First-principles data

Calculations on TaPt2S3Se3 (space group P3m1, No. 156) (uniaxial [1-100] strain of -1.6%) with rVV10 yield a mean atomic volume of 21.2 Å³/atom.

With PET-OMAD-S (machine-learned potential), we obtain for LaGaSe2 (space group P21) (at 2 GPa) a lowest ω_opt(Γ) (< 0 if imaginary) of 29.88 1/cm.

Calculations on Ge2MgSe2Te (space group Immm, No. 71) with SevenNet-0 (machine-learned potential) (remark: without LO-TO splitting) yield a highest optical phonon frequency at Γ of 202 1/cm.

With DFT-PBEsol, we obtain for Sb2Se5 (space group C2/c) a calculated energy band gap of 0.00 eV.

Calculations on LuSnSbO6 (space group P312, No. 149) with DFT-r2SCAN yield a mean atomic volume of 12.7 Å³/atom.

With DFT-r2SCAN, we obtain for L12 MgAl3 (using the MgGa3 cell parameters) a ρ(300 K) of 4.5 μΩ-cm.

With DFT-r2SCAN, we obtain for Mg2NiAg (space group P4/mmm, No. 123) a ρ(300 K) of 5.0 μΩ-cm.

Calculations on SrMgAsI (space group R-3m, No. 166) with HSE06+D3(BJ) yield a ΔE_f of -1.53 eV/atom.

Calculations on MnFe5 (space group F-43m, No. 216) (pressure: 5 GPa) with optB88-vdW yield a D(E) averaged from about 0.2 eV below to about 0.2 eV above E_F of 0.952 states/eV per atom, a spin polarization around the Fermi energy of 10.97 % and a max. atomic spin moment m_s of 3.285 μ_B.

Calculations on MgZn5Y4Mn2 (space group I4mm, No. 107) with DFT-HSE06 yield a ΔE_f of -0.23 eV/atom.

With DFT-HSE06, we obtain for Ti4RhPd (space group P4/mmm, No. 123) (under biaxial strain of -3% in the (001) plane) a lowest ω_opt(Γ) (< 0 if imaginary) of 84.80 1/cm.

Calculations on CuAuAl2O4 (space group P-6m2, No. 187) (superlattice with 1/1 periodicity) with DFT-PBEsol yield a m_e* of 0.67 m_e.